DFT results

B6N3Sb2P (space group P31m) by PBE → density 4.826 g/cm³, mean distance to the nearest neighbour 1.765 Å, lattice constant a 5.385 Å, lattice constant c 5.225 Å, mean distance from P to its 4 nearest neighbours 1.936 Å, mean distance from Sb to its 4 nearest neighbours 2.154 Å